DFT results

germanium difluoride (space group P21/c) was studied in r2SCAN+rVV10, where its energy of formation equals -2.11 eV/atom. As measured, GeF2 (P212121) has a formation enthalpy of -157.3 kcal/mol (single crystal, 298 K, fluorine bomb calorimetry).

Within r²SCAN, anatase titania is found to have a theoretical band gap of 2.53 eV. Experiment gives it a band gap of 3.2 eV (anatase).

NiReO4 (space group C2/m) was studied in r²SCAN, where its theoretical band gap equals 0.60 eV.

RhSbSe (space group Pca21) was studied in r2SCAN+D4, where its volume equals 19.9 Å³/atom.

Within r²SCAN, UNi2Si3 (space group I4/mmm) is found to have a density of 8.07 g/cm³, an energy above competing phases of 45 meV/atom, a cohesive energy of 5.36 eV/atom and a states at Fermi level of 0.55 per eV per atom.

Mn5Se2S3 (space group R-3m) was studied in HSE, where its theoretical least direct gap equals 3.03 eV.

Li5Mn2CoP2H4 (space group Fmmm) was studied in r²SCAN, where its largest atomic moment equals 3.78 μB, its magnetisation equals 0.00 T and its size of the spin polarisation at Fermi level equals 0.0 %.

Be2NBr (space group Pna21) was studied in GGA-PBE, where its density equals 3.75 g/cm³, its energy above competing phases equals 235 meV/atom and its cohesive energy equals 4.35 eV/atom.